{"formula": "Si28B6P4O75 model of BPSG with three B and two P for every 14 Si", "case": "reaction P-O + HBr → P-Br + H-O of one molecule with one P-O bond, unreacted molecule beside a typical bond of length 1.56 Å, where the P under attack has 4 O neighbors and the departing O has 1 P and 1 Si, at 138° to the bond", "xc": "r²SCAN+rVV10", "remark": "the glass is a bond-switching model", "P(attacked)–O(leaving) distance [Å]": 1.56, "P···Br separation of the attacked centre and the guest molecule's Br [Å]": 5.56, "distance d(Br–H) between the molecule's Br and the H being transferred [Å]": 1.49, "O(leaving)–H(transferred) distance [Å]": 5.13}